Simulation summary

NbVC2 [R-3m] was studied in PBE, where its ΔEf equals -0.45 eV per atom.
Within r2SCAN, rhombohedral Nd3Pt3Bi4 [R3m] is found to have an atomic volume of 28.0 Å³ per atom.
tetragonal VMnCoAl [P42/mmc] was studied in PBE, where its atomic volume equals 11.8 Å³ per atom.
hexagonal LiBa3Rh [P63/mmc] was studied in r2SCAN+rVV10, quasi-harmonic to first order, where its mean linear thermal expansion coefficient at room temperature from r2SCAN equals 24.9 ×10⁻⁶ K⁻¹ and its average Grüneisen parameter at room temperature (r2SCAN) equals 0.83.
Within HSEsol, RbAgBr3 [I4/mmm] is found to have an atomic volume of 30.3 Å³ per atom.
Within HSE06, triclinic zinc phosphorus triselenide [P-1] is found to have a calculated direct band gap of 2.85 eV.
Ta3Fe2Si3 [P63/mcm] was studied in PBE, where its volumetric mass density equals 10.90 g/cc, its decomposition energy ΔEd (compound minus competing phases) equals 153 meV atom⁻¹, its cohesive energy of the solid equals 6.44 eV per atom and its DOS at EF equals 0.80 per eV per atom.
K3OCl [Pm-3m] was studied in AFQMC on cohesion (against r2SCAN), where its auxiliary-field quantum Monte Carlo correction to the cohesive energy equals 0.01 eV per atom.